Calculated properties

PBEsol predicts that Mn at an Ru lattice site, (0001)⟨11-20⟩ edge dislocation, in Ru (ruthenium) (P63/mmc) (slip vector 1/3⟨11-20⟩, slip plane (0001), line sense along ⟨1-100⟩, linear defect density 1 per 9.3 Å) has a Mn nearest-neighbour distance at the dislocation core of 2.43 Å, a Löwdin Q(Mn), core site of 0.36 e, a Hirshfeld moment on the Mn atom at the dislocation core of 1.17 μB, a distance of the lowest-energy site from the dislocation core centre of 2.3 Å and an excess Voronoi volume of the lowest-energy site, evaluated in the undecorated dislocation core of -2.1 %.

rev-vdW-DF2 predicts that the reaction Co(C2H5)Cl* + H* → CoCl* + C2H6* on Al/Co-terminated CoAl(110) (remark: this method missed its lab check; the program warned about an electronic state; only an estimate, as no saddle converged) has an E_act vs. separately adsorbed reactants of 0.45 eV.

rev-vdW-DF2//r2SCAN+rVV10 predicts that initially bare Al(111), after adsorbing 4.8 F per nm² (0.83 nm² cell) (remark: a rebuilt layer, which a real surface needn't reach; r2SCAN+rVV10 missed its lab check on level shifts) has a Φ of 4.72 eV and a work function change relative to the unmodified surface of 0.48 eV.

HSE06 on r2SCAN geometries gives an O atom (bonded to 2 In and 1 Ga at 1.83 to 2.20 Å) in a-InGaO (In:Ga = 2:1) (quenched structure 1, no defects) (remark: such values missed their lab check; a learned potential made the glass) a ¹⁷O NMR quadrupolar coupling parameter C_Q of 5.59 MHz.

B2GP-PLYP-D3(BJ)//ωB97X-D3(BJ) gives the gas-phase ion-pair formation e⁻ + SiMe2(OSiMe3)2 → (CH3)3SiOSi(CH3)2OSi(CH2)(CH3)2⁺ (rearranged) + H⁻ + e⁻ (parent molecule: octamethyltrisiloxane) (remark: not checked against measurements) a thermochemical threshold E_th(0 K) of 9.54 eV.

ωB97M-V//ωB97X-D3(BJ) predicts that the gas-phase dissociative electron attachment e⁻ + Ta(NtBu)H → Ta(NtBu) + H⁻ (remark: not checked against measurements; a ground state's spin is unsure; spin-contaminated; lacks the spin-orbit correction) has a thermochemical threshold E_th(0 K) of 1.90 eV.

ωB97M-V//r2SCAN+rVV10 gives the reaction Ge2H6(g) + H* → GeH3* + GeH4(g) (exchange with a surface group; the molecule's Ge atom gives one of its own H atoms to the leaving group, and takes the surface's) at a surface Ge atom next to Si on (2×1) phase of H-covered Si(001) (surface supercell of 2.36 nm²) (remark: not checked against measurements) an activation energy from the adsorbed state of 1.82 eV, an E_TS relative to separated reactants of 1.33 eV, a reverse barrier from the adsorbed products of 1.91 eV and an overall barrier height, largest energy difference between any state and a later, higher one, counting desorption of 1.82 eV.

r2SCAN gives an O atom (bonded to 1 Ga and 3 Zn; 3.59 Å from the defect) at an O vacancy holding one H (charge -1; as H on metal; the missing O was bonded to 1 Ga and 2 Zn; nearest metals Zn at 1.8 Å, Zn at 2.5 Å, Ga at 2.7 Å, Zn at 3.4 Å and Ga at 3.8 Å) in low-density non-crystalline InGaZnO4 (mass density 5.53 g/cm³) (remark: such values missed their lab check; a learned potential made the glass; metals trap two of the electrons, and in HSE06 such forms are almost never as stable as charge +1) a ¹⁷O NMR quadrupolar coupling parameter C_Q of 1.83 MHz and a η (EFG) of 0.85.

TASK on r2SCAN geometries gives InGaZnO4 (R3m) doped with titanium to 7.7×10²⁰ atoms/cm³ (6.25% of the gallium sites) (Ga/Zn layer-ordered crystal, periodic neutral dopants, pristine r2SCAN cell, no SOC) (remark: not checked against measurements; dopant states pin the Fermi level, so the carrier count is an estimate) a mean energy of the third-lowest Ti d level in the conduction band (above the valence band edge) of 4.19 eV, a bottom of the third-lowest Ti d level in the conduction band (above the valence band edge) of 3.97 eV, a top of the third-lowest Ti d level in the conduction band (above the valence band edge) of 4.41 eV, a filling of the third-lowest Ti d level in the conduction band of 0.0 % and a share on Ti of the third-lowest Ti d level in the conduction band of 63 %.

r2SCAN+rVV10 predicts that the band of the symmetric N-H stretch of weakly hydrogen-bonded NH2 bonded to Al (3 modes per cell) at the reacting site before the step N-H* + Hf(NEtMe)4 → N-Hf(NEtMe)3* + HNEtMe on AlN(10-10), with one NH2 on each top Al and one H on each top N (0.9 nm² cell) has an intensity-weighted average harmonic wavenumber of 3447 cm-1 and a harmonic vibrational frequency upon H-to-D isotopic substitution of 2498 cm-1.

LAK on r2SCAN geometries predicts that gallium-doped silicon (Fd-3m) with a substitutional dopant concentration of 9.2×10²⁰ cm⁻³ (1.85 at.%) (periodic neutral impurities, r2SCAN lattice of the undoped host, spin-orbit coupling neglected) (remark: the same calculation in HSE06 missed its lab check) has a calculated host band gap change from the same number of free holes alone (jellium countercharge, no dopant atoms) of 0.019 eV, an optical mass of the pristine host at the same hole density with compensating jellium of 0.389 m_e and an unscreened plasma energy E_p of the host crystal with the same hole density compensated by jellium instead of dopant ions of 1.80 eV.

HSE06 at r2SCAN's lattice predicts that N on the O site next to N on the O site (N_O–N_O) in monoclinic hafnia (P21/c) (q = +4, 3-coordinate O site, point group C1) has a nitrogen–nitrogen bond distance in the defect centre of 1.104 Å.

ωB97X-D3(BJ) predicts that gaseous TiI2 (name: titanium diiodide) has a zero-point vibrational energy of 0.035 eV.

rev-vdW-DF2 with HSE06 band edges predicts that Ce on the Zr site (Ce_Zr) in baddeleyite (zirconium dioxide) (μ_i = μ_i(pure element) for every species) (remark: not checked against measurements) has an energy of defect formation with the Fermi level at the gap centre of 0.89 eV and a lowest-formation-energy charge state at midgap of 0.00 e.

transition-state theory on r2SCAN+rVV10 predicts that the reaction N-H* + HfCl4 → N-HfCl3* + HCl on TiN(111) surface with 1 ML of NH at the lattice positions of the next N layer (cell footprint 0.93 nm², gas pressure set to 10 Pa) (remark: this method missed its lab check on sticking probabilities) has an Arrhenius E_a of the reaction from the adsorbed state at 250 °C of 0.30 eV, a log10 of the pre-exponential factor for the reaction from the adsorbed state in s⁻¹ at 250 °C of 12.9, a log10 of the forward rate constant from the adsorbed state (s⁻¹) at 250 °C of 10.0, a lg(k_rev/s⁻¹), T = 250 °C of 6.9 and a log10 of the reactive uptake coefficient at 250 °C of 0.0.

r2SCAN+rVV10//rev-vdW-DF2 predicts that the reaction CHCHCC(C)O* + O* → CCHCC(C)O* + OH* on Ir(211) (remark: the same calculation in rev-vdW-DF2 missed its lab check) has an E_act vs. separately adsorbed reactants of 1.99 eV.